Calculated properties

Cu₄I₃Br (space group P4̄3m, no. 215) was studied in LDA (remark: doubtful: it includes the strain energy of another functional's geometry), where its ΔH_mix relative to CuI (F4̄3m) and CuBr (F4̄3m) equals 8.178 meV/atom.